First-principles data

When a near-interfacial C_i defect in the SiO2-on-4H-SiC(1-100) structure (5.1 Å into the amorphous SiO2 from interface 2, bonded to 1 O + 1 Si at charge +2, bonded to 1 O + 2 Si at charge -2) is calculated with HISS (remark: one site in one model; includes a wider rearrangement of the stack; its depth differs with its charge; the same calculation in HSE06 missed its lab check), the spacing of the (q/q−1) and (q+1/q) charge transition levels, U_eff = ε(q/q−1) − ε(q+1/q), at q = 0 is 2.39 eV and the spacing of the (q/q−1) and (q+1/q) charge transition levels, U_eff = ε(q/q−1) − ε(q+1/q), at q = -1 is 1.10 eV. We ran r²SCAN on interstitial C near the interface of Al2O3 on 4H-SiC(0001) (2.8 Å into the amorphous Al2O3 from interface 1, the Si face, (0001), of 4H-SiC against Al2O3, bonded to 1 Al + 2 O at charge +2, bonded to 2 Al + 1 H + 1 O at charge -2) (remark: one site in one model; its rebonding leaves an atom further out short of a bond; the defect moves or rebonds away from this site; the same calculation in HSE06 missed its lab check) and found that its spacing of the (q/q−1) and (q+1/q) charge transition levels, U_eff = ε(q/q−1) − ε(q+1/q), at q = 0 is 0.82 eV and its spacing of the (q/q−1) and (q+1/q) charge transition levels, U_eff = ε(q/q−1) − ε(q+1/q), at q = -1 is 1.10 eV. When an As vacancy near the interface of HfO2 on GaAs(110) (7.1 Å into the GaAs from interface 1, the upper (110) face of GaAs against HfO2, at a site bonded to 4 Ga) is calculated with HSE (remark: one site in one model; this method missed its lab check), the spacing of the (q/q−1) and (q+1/q) charge transition levels, U_eff = ε(q/q−1) − ε(q+1/q), at q = +2 is -0.40 eV, the spacing of the (q/q−1) and (q+1/q) charge transition levels, U_eff = ε(q/q−1) − ε(q+1/q), at q = +1 is 1.07 eV and the spacing of the (q/q−1) and (q+1/q) charge transition levels, U_eff = ε(q/q−1) − ε(q+1/q), at q = 0 is -0.20 eV. We ran HISS on interstitial O near the Si2N2O/Si(001) interface (1.8 Å into the Si from interface 2, bonded to 2 Si at charge 0, bonded to 2 Si at charge -2) (remark: one site in one model; the same calculation in HSE06 missed its lab check) and found that its spacing of the (q/q−1) and (q+1/q) charge transition levels, U_eff = ε(q/q−1) − ε(q+1/q), at q = -1 is -3.47 eV. We ran HSE on the Ga_As substitutional defect near the Al2O3/In0.5Ga0.5As(001) interface (cation-terminated In0.5Ga0.5As face) (8.0 Å into the In0.5Ga0.5As from interface 1, the upper cation-terminated (001) face of In0.5Ga0.5As against Al2O3, at a site bonded to 2 Ga + 2 In) (remark: one site in one model; this method missed its lab check) and found that its spacing of the (q/q−1) and (q+1/q) charge transition levels, U_eff = ε(q/q−1) − ε(q+1/q), at q = +1 is 0.25 eV, its spacing of the (q/q−1) and (q+1/q) charge transition levels, U_eff = ε(q/q−1) − ε(q+1/q), at q = 0 is 0.53 eV and its spacing of the (q/q−1) and (q+1/q) charge transition levels, U_eff = ε(q/q−1) − ε(q+1/q), at q = -1 is 0.34 eV. When interstitial nitrogen near the interface between amorphous HfO2 and the underlying amorphous In3GaZn2O8 (0.6 Å into the amorphous In3GaZn2O8 from interface 2, bonded to 2 O at charge +3, bonded to 2 Hf + 1 In + 1 O at charge -1) is calculated with HSE (remark: one site in one model; includes a wider rearrangement of the stack; not converged with the cell's size; this method missed its lab check), the spacing of the (q/q−1) and (q+1/q) charge transition levels, U_eff = ε(q/q−1) − ε(q+1/q), at q = +2 is 0.51 eV, the spacing of the (q/q−1) and (q+1/q) charge transition levels, U_eff = ε(q/q−1) − ε(q+1/q), at q = +1 is 0.12 eV and the spacing of the (q/q−1) and (q+1/q) charge transition levels, U_eff = ε(q/q−1) − ε(q+1/q), at q = 0 is 0.48 eV. When interstitial H near the HfO2/Ge(001) interface (1.2 Å into the Ge from interface 2, the lower (001) face of Ge against HfO2, bonded to 1 O at charge +1, bonded to 1 O at charge -1) is calculated with r²SCAN (remark: one site in one model; includes a wider rearrangement of the stack; the H stays a proton, with its electrons on the stack's own atoms; its depth differs with its charge; the same calculation in HSE06 missed its lab check), the spacing of the (q/q−1) and (q+1/q) charge transition levels, U_eff = ε(q/q−1) − ε(q+1/q), at q = 0 is -0.44 eV. When self-trapped holes (a peroxide at charge +2) in amorphous In-Ga-Zn oxide (In:Ga:Zn = 2:3:1) (on atoms within a few Å of an O site at the top of the valence band, originally bonded to Ga at 1.90 Å, Zn at 1.96 Å, In at 2.09 Å) is calculated with HSE (remark: a learned potential made the glass; not checked against measurements, and a related check on crystals missed; a single hole may be bound too weakly; one site in one model), the correlation energy U including structural relaxation is -1.03 eV. When substitutional N at the O site in a-InGaZnO with In:Ga:Zn = 4:1:1 (mean over 4 sites with 3 In around the replaced O) is calculated with HSE (remark: a learned potential made the glass; not checked against measurements, and a related check on crystals missed; a single hole may be bound too weakly), the correlation energy U including structural relaxation is 0.29 eV. When substitutional Zn on an Si site near the amorphous SiO2/amorphous InGaZnO4 interface (5.3 Å into the amorphous SiO2 from interface 1, at a site bonded to 4 O) is calculated with HISS (remark: one site in one model; involves a charge at which the stack's own anions bond to each other; the same calculation in HSE06 missed its lab check), the spacing of the (q/q−1) and (q+1/q) charge transition levels, U_eff = ε(q/q−1) − ε(q+1/q), at q = -1 is -0.37 eV. When near-interfacial V_O in an amorphous HfO2/In2O3 bilayer, both layers amorphous (5.4 Å into the amorphous HfO2 from interface 1, at a site bonded to 2 Hf) is calculated with HSE (remark: one site in one model; a nearby site is lower; a lower state of another sort isn't counted; not converged with the cell's size; a lower structure may be missing; this method missed its lab check), the spacing of the (q/q−1) and (q+1/q) charge transition levels, U_eff = ε(q/q−1) − ε(q+1/q), at q = +1 is -0.71 eV. When an O vacancy near the interface of SiO2 deposited on the polar faces of Al0.25Ga0.75N (5.8 Å into the amorphous SiO2 from interface 2, the N face, (000-1), of Al0.25Ga0.75N against SiO2, at a site bonded to 2 Si) is calculated with r²SCAN (remark: one site in one model; a nearby site is lower; a lower state of another sort isn't counted; not converged with the cell's size; the same calculation in HSE06 missed its lab check), the spacing of the (q/q−1) and (q+1/q) charge transition levels, U_eff = ε(q/q−1) − ε(q+1/q), at q = +1 is 0.05 eV. When oxygen vacancy near the interface of (0001)-oriented GaN with Al2SiO5 (1.1 Å into the amorphous Al2SiO5 from interface 2, the N face, (000-1), of GaN against Al2SiO5, at a site bonded to 2 Al + 1 Si) is calculated with r²SCAN (remark: one site in one model; a lower structure may be missing; the same calculation in HSE06 missed its lab check), the spacing of the (q/q−1) and (q+1/q) charge transition levels, U_eff = ε(q/q−1) − ε(q+1/q), at q = +1 is -1.15 eV. We ran HISS on substitutional C on an Hf site near the amorphous HfO2/amorphous SiO2 interface (0.1 Å into the amorphous SiO2 from interface 2, at a site bonded to 7 O) (remark: one site in one model; includes a wider rearrangement of the stack; involves a charge at which the stack's own anions bond to each other; not converged with the cell's size; its depth differs with its charge; the same calculation in HSE06 missed its lab check) and found that its spacing of the (q/q−1) and (q+1/q) charge transition levels, U_eff = ε(q/q−1) − ε(q+1/q), at q = +1 is -1.14 eV. We ran HSE on an Al vacancy near the interface of pseudomorphic Al0.5Ga0.5N on GaN(0001) (3.5 Å into the Al0.5Ga0.5N from interface 2, the N face, (000-1), of GaN against Al0.5Ga0.5N, at a site bonded to 4 N) (remark: one site in one model; the defect moves or rebonds away from this site; not converged with the cell's size; a broken-symmetry spin state; this method missed its lab check) and found that its spacing of the (q/q−1) and (q+1/q) charge transition levels, U_eff = ε(q/q−1) − ε(q+1/q), at q = +2 is -0.31 eV. When O at an interstitial site in amorphous In-Ga oxide (In:Ga = 3:1 at. ratio) (at a site where it rests at charge 0 as a peroxide ion, with O bonded to Ga at 2.07 Å, In at 2.25 Å, In at 2.61 Å, and O bonded to In at 2.05 Å, In at 2.19 Å) is calculated with HSE06 (relaxed in HSE06) (remark: a learned potential made the glass; not checked against measurements, and a related check on crystals missed; one site in one model; includes a lasting rearrangement of the glass; a lower form of another sort isn't counted), the correlation energy U including structural relaxation is -0.48 eV.